Simulation summary

| Crystal | Space group | System | Functional | Remark | Effective mass of electrons [m0] | experiment |
|---|---|---|---|---|---|---|
| Ga4TeSeS2 | P3m1 | - | rVV10 | doubtful: the gap is so narrow that the bands may be inverted | 0.12 | - |
| Sn2CO6 | C222, #21 | - | r²SCAN+D3(BJ) | - | 0.42 | - |
| CdZnF4 | - | sheet, +2.4% uniaxial strain along a shortest lattice vector | PBEsol | - | 0.55 | - |
| GeSi2N4 | P21/m | +1.5% shear strain between [010] and [100] | PBE+D3(BJ) | doubtful | 0.51 | - |
| CdZnSn2O6 | R3, #146 | - | r2SCAN | - | 0.21 | - |
| 3C-silicon carbide | F-43m, #216 | under biaxial strain of +0.5% in the (001) plane | PBEsol+D3 | - | 0.29 | unstrained SiC (zincblende, F-43m): electron mass = 0.31 m_e |
| GeSi7 | Amm2 | +0.5% biaxial strain in the (100) plane | optB86b-vdW | - | 0.32 | - |
| Sr2ZrTiO6 | Amm2, #38 | - | PBEsol | doubtful | 2.55 | - |
| BaCaTi2O6 | P4/mmm | - | PBEsol | - | 0.55 | - |
| NaLiAs2Se4 | Cm, #8 | +1% strain applied along the [010] axis | LDA | - | 0.11 | - |
| zinc silicate-II | - | under biaxial strain of +1.5% in the (001) plane | PBE | - | 0.33 | - |
| LuGaO3 | P63/mmc, #194 | +1.5% [0001]/[11-20] shear strain | PBEsol | - | 0.29 | - |
| GeSn3O4 | P4mm | - | vdW-DF-cx | - | 0.25 | - |
| SnSiO4 | F-43m, #216 | - | PBEsol | - | 0.48 | - |
| TlInClBr | P4mm, #99 | -1% strain applied along the [001] axis | LDA | - | 0.15 | - |
| m-zirconium dioxide | - | - | PBEsol | doubtful: the differences between the cells may be largely numerical noise or rounding | 1.59 | - |